Simulation summary

compound & system & theory & remark & result \\
\hline
V_O filled by one H in amorphous In-Y-O, In:Y = 5:1 & E_F = CBM, chemical-potential references ½O2, ½H2 & r²SCAN & a learned potential made the glass; not checked against measurements & standard deviation over sites of the formation energy (charge +1) 0.14 eV \\
interstitial hydrogen in amorphous indium tin oxide (In:Sn = 5:1) & Fermi level at the conduction band edge, relative to ½H2 & r²SCAN & a learned potential made the glass; not checked against measurements & standard deviation over sites of the formation energy (charge +1) 0.21 eV; standard deviation over sites of the formation energy (charge -1, counting only the hydride at -1) 0.43 eV \\